## ZrVMo2N4 [P-1]
PET-OMAD-S (machine-learned potential) results
Hill shear modulus: 182.1 GPa
polycrystalline Young's modulus (Hill): 453.9 GPa
frequency of the highest optical mode at Γ in the computed cell: 684.5 cm^-1
ν (Hill average): 0.246
longitudinal sound speed in the polycrystalline material: 8.188 km/s
transverse sound velocity vt of the polycrystalline aggregate: 4.750 km/s

## C7H4F2Se [P21/m]
r²SCAN+D3(BJ) results
bulk elastic modulus: 8 GPa

## 1T-TiS2 [P-3m1]
PET-OMat-S (machine-learned potential) results
remark: doubtful: it includes the strain energy of another functional's geometry
E_form: -1.28 eV/atom
lab value: formation enthalpy -407.1 kJ/mol (A (low-temperature solid), 298 K)

## TaPd2Au [I4/mmm]
PBEsol results
calculated density: 15.81 g/cm³
mean nearest-neighbor separation: 2.790 Å
lattice parameter along the a axis: 3.945 Å
c: 7.974 Å
mean bond length between the Au site and its 12 nearest neighbours: 2.800 Å